We ran PET-OMat, harmonic, on a structure that the potential relaxed and DFT didn't on ZnFeAuSe3 [P222] and found that its frequency of the softest zone-centre optic mode with a machine-learning interatomic potential (negative when imaginary) is -4 cm-1, its MLIP highest zone-center phonon frequency without the non-analytical correction is 310 cm-1, its MLIP-predicted frequency of the softest cell-doubling mode (negative for an unstable mode) is -4 cm-1 and its phonon ω_max (MLIP) is 310 cm-1.
We ran r²SCAN on Ba2RuO6 [Fm-3m] and found that its net magnetization is 0.0 μB per atom.
We ran r²SCAN on VMn3C [Pm-3m] and found that its bulk modulus B_0 is 114 GPa.
We ran r²SCAN on Hf2TaC2N [P6_3/mmc] and found that its cell volume per atom is 12 Å³/atom.
When BaFe2GeSe6 [I222] is calculated with r²SCAN, the cell volume per atom is 29 Å³/atom.
When GaRuO4 [P-421m] is calculated with HSE, the E_f is -1.3 eV atom⁻¹.
When BiSc3Te6 [Cm] is calculated with r²SCAN+rVV10, the net magnetization is 0.0 μB per atom.
When Th3IrO4H5 [P4/mmm] (no spin) is calculated with r²SCAN+rVV10, the E_f is -2.2 eV atom⁻¹.
We ran r²SCAN+rVV10 on BiCuNi2O4 [P21/m] (no spin) and found that its cell volume per atom is 12 Å³/atom.
When Ti2RuO6 [P-42_1m] is calculated with r²SCAN, the density is 5.17 g/cm3, the decomposition energy (negative if stable) is 18 meV/atom, the E_coh is 6.23 eV atom⁻¹ and the density of states at the Fermi level is 0.12 per eV per atom.
When NiPdSi [P-62m] is calculated with r²SCAN, the E_f is -0.6 eV atom⁻¹.
When BaS3O9 [C2] is calculated with HSE, the calculated bandgap energy is 4.3 eV.
We ran r²SCAN+rVV10 on InCr2BS6 [P-1] and found that its E_f is -0.8 eV atom⁻¹.
When SrPtAs2O5 [C2/c] is calculated with r²SCAN, the density is 6.02 g/cm3, the decomposition energy (negative if stable) is 3 meV/atom and the E_coh is 4.80 eV atom⁻¹.
When Zn5CN2 [P3] is calculated with r²SCAN+rVV10, the net magnetization is 0.0 μB per atom.
When ZnTi2Te4 [C2/m] is calculated with PBEsol+DMFT at 600 K with a fixed double counting, the magnetic-ion PDOS normalized to the total DOS at the poorer DMFT gap edge (0 when the gap is absent or determined by a wide band) is 0.00 %.
When ScGeBO5 [P63/mmc] is calculated with r²SCAN, the net magnetization is 0.0 μB per atom.
We ran r²SCAN on Ba2ZrO4 [P2_1/c] and found that its E_f is -3.3 eV atom⁻¹.
We ran r²SCAN on ScBe4C2N(11-20) [R3m] and found that its IP is 4.0 eV.
When BaCu4N2 [P-1] is calculated with r²SCAN, the E_f is -0.2 eV atom⁻¹.
We ran r²SCAN on La4Co2Sn5 [C2/m] and found that its rigidity modulus is 36 GPa and its E is 91 GPa.
We ran PET-OMat, harmonic, on a structure that the potential relaxed and DFT didn't on BaVC [P4/nmm] and found that its frequency of the softest zone-centre optic mode with a machine-learning interatomic potential (negative when imaginary) is 4 cm-1, its MLIP highest zone-center phonon frequency without the non-analytical correction is 702 cm-1, its MLIP-predicted frequency of the softest cell-doubling mode (negative for an unstable mode) is 2 cm-1, its largest imaginary phonon frequency from a machine-learning potential (given as negative, 0 if none) is 0 cm-1, its phonon ω_max (MLIP) is 756 cm-1 and its average phonon frequency from a machine-learning interatomic potential is 304 cm-1.
When Co4Mn4Al3SiP4N16 [P-4] is calculated with r²SCAN, the cell volume per atom is 10 Å³/atom.
We ran r²SCAN on PdO2 [P-3m1] and found that its E_f is -0.4 eV atom⁻¹.